Calculated properties

[SevenNet-l3i5 (machine-learned potential)] CuInF4 (Cmmm): formation energy from the elements = -1.99 eV atom⁻¹
[PBEsol] monoclinic CrTi2N3 (C2/m, monoclinic): formation energy from the elements = -1.45 eV atom⁻¹
[LDA] rhombohedral ordered Hf0.2Zr0.8N (R-3m, rhombohedral) (remark: doubtful: it includes the strain energy of another functional's geometry): formation energy from the elements = -2.39 eV atom⁻¹
[r2SCAN+rVV10] LiZnAuSn (F-43m) (remark: doubtful: it includes the strain energy of another functional's geometry): formation energy from the elements = -0.24 eV atom⁻¹
[LAK] orthorhombic ordered Mg0.4Zn0.6O (Imm2, orthorhombic) (remark: doubtful: it includes the strain energy of another functional's geometry): formation energy from the elements = -2.24 eV atom⁻¹
[PBE] Ti5CoSb3 (P63/mcm): formation energy from the elements = -0.49 eV atom⁻¹
[r2SCAN+rVV10+SOC] trigonal Sn3ZrSe8 (P-3m1, trigonal) (remark: doubtful: it includes the strain energy of another functional's geometry): formation energy from the elements = -0.70 eV atom⁻¹
[PBEsol] hexagonal Ti6SeS5 (P-6m2, hexagonal): formation energy from the elements = -1.52 eV atom⁻¹
[PET-OMat-S (machine-learned potential)] orthorhombic SnCu3Ag3Ge (Pmm2, orthorhombic): formation energy from the elements = 0.08 eV atom⁻¹
[PBE] orthorhombic ordered Ti0.5Zr0.5 (Pmmn, orthorhombic) (remark: doubtful: it includes the strain energy of another functional's geometry): formation energy from the elements = 0.09 eV atom⁻¹
[PBEsol] cubic sodium yttrium bromide (Na3YBr6) (Fm-3m, cubic): formation energy from the elements = -1.68 eV atom⁻¹
[PBE] monoclinic ZrCrAgTe4 (P2/m, monoclinic): formation energy from the elements = -0.42 eV atom⁻¹